Simulation summary

Q: What does r2SCAN+U+rVV10 give for Mn2PdCl8 (C2/m)?
A: The calculated band gap is 0.87 eV.

Task: estimate the DFT-r2SCAN result for MgZr2Ag (P4mm).
Answer: mean imaginary part of the interband dielectric function from 800 to 2500 nm 35

Q: What does DFT-r2SCAN give for Ba3MgPa2O9 (P-3m1)?
A: The valence-band separation Ev1 − Ev2 is 0.00 eV.

Q: What does r2SCAN+rVV10 shifted to the HSE06 gap give for ruthenium diselenide (RuSe2) (P21/m)?
A: The n at 589 nm along the indicatrix axis 7° from the crystallographic c axis is 3.20, the real part of the refractive index for E ∥ b at 589 nm is 4.26 and the refractive index (589 nm, nearly ⊥ bc plane) is 4.30.